According to r2SCAN with HSE06's shift, glassy SiO2-doped HfO2 (19 mol% SiO2) (remark: a learned potential made the glass) has a theoretical E_g (Tauc) of 5.66 eV and a refractive index n at λ = 633 nm of 2.006.

At the r2SCAN with HSE06's shift level, glassy Al2O3-Ta2O5 (molar ratio 65:35) (remark: a learned potential made the glass) shows a theoretical E_g (Tauc) of 5.12 eV and a refractive index n at λ = 633 nm of 1.839.

According to r2SCAN with HSE06's shift, amorphous Ta44Al36Hf13Si7 oxide (remark: a learned potential made the glass) has a theoretical E_g (Tauc) of 5.05 eV and a refractive index n at λ = 633 nm of 1.899.

At the HSE06 hybrid DFT level, amorphous Sb12Si6Te59S23 (remark: a learned potential made the glass) shows a theoretical bandgap energy with band tails omitted of 1.48 eV.

According to r2SCAN+rVV10, glassy SiO2-Al2O3-SrO (molar ratio 69.5:19.8:10.8) (remark: a learned potential made the glass) has a density of 2.728 g cm⁻³, an E of 84.8 GPa, an average cation coordination number of 4.38, an average bond length of 1.824 angstrom and a formation energy of -3.09 eV/atom.

At the r2SCAN meta-GGA level, amorphous Ge32Se34Te34 (remark: a learned potential made the glass) shows a low-frequency dielectric constant of 15.8.

According to r2SCAN with HSE06's shift, glassy Te55Ge32As13 (remark: a learned potential made the glass; this method failed a lab check: Tauc gap, between like materials) has a theoretical E_g (Tauc) of 0.458 eV.

According to r2SCAN meta-GGA, glassy SiO2-P2O5-Y2O3 (molar ratio 83:10.5:6.4) (remark: a learned potential made the glass) has a low-frequency dielectric constant of 5.10.

At the r2SCAN meta-GGA level, melt-quenched amorphous Zr70Al22Si8 (remark: a learned potential made the glass) shows a density of 5.710 g cm⁻³, an average CN of 12.1, an average bond length of 3.093 angstrom and a formation energy of -0.262 eV/atom.

At the r2SCAN meta-GGA level, glassy Si0.51Y0.19Mg0.18Al0.12O1.25N0.27 (remark: a learned potential made the glass) shows a low-frequency dielectric constant of 9.14.

According to r2SCAN meta-GGA, glassy Ge20S40Se40 (remark: a learned potential made the glass) has a low-frequency dielectric constant of 6.09.

According to HSE06 hybrid DFT, glassy Se76Ge24 (remark: a learned potential made the glass) has a theoretical bandgap energy with band tails omitted of 2.44 eV.